r2SCAN+rVV10 run on TlErZnS3 (R-3m), (0001) surface (remark: 4f levels left out) finished: depth of the conduction band minimum below the vacuum level in semilocal DFT = 2.45 eV, ionization potential (semilocal DFT) = 4.05 eV
DFT-HSE06 run on Ba₂ZrTiO₆ (Fm3̄m) finished: magnetic moment = 0.00 Bohr magnetons per atom
DFT-HSE06 run on NaYP₂S₆ (P1̄) finished: calculated Eg (direct) = 3.61 eV, calculated energy gap including spin-orbit interaction = 3.57 eV
r2SCAN+rVV10 run on Cu2BeSiTe4 (I-4) finished: shear modulus = 33 GPa, elastic modulus = 84 GPa
DFT-HSE06 run on Mg₃In₂Cl₈ (R3̄m) finished: calculated band gap Eg = 4.09 eV
DFT-r2SCAN run on LaSc(BO₃)₂ (P1̄) finished: high-frequency dielectric constant = 3.50, lowest optical phonon frequency ω_opt(Γ) = 82 1/cm, highest optical phonon frequency for q → 0 including the nonanalytic term = 1398 1/cm
r2SCAN+rVV10 run on ScNiSi₂ (Cmcm) finished: heat of formation = -0.78 eV per atom
DFT-r2SCAN run on Ce₂Mo₃O₁₂ (C2/c) finished: compression modulus = 60 GPa